Calculated properties

## (101)-oriented alpha-cristobalite SiO<sub>2</sub> with 4.9 Q3 Si-OH surface sites per nm², band of the O-C stretch of CH3 bonded to O (mixed with the Si-O stretch of O bonded to C and Si; 3 modes per cell) at the reacting site after the step O-H* + Si(nPr)(OMe)3 → O-Si(OMe)3* + C3H8, simulation cell of 1.6 nm²
PBEsol results
remark: not checked against measurements; the product may have lower forms; rough, from few k-points
IR intensity per cell summed over both in-plane directions: 690 km/mol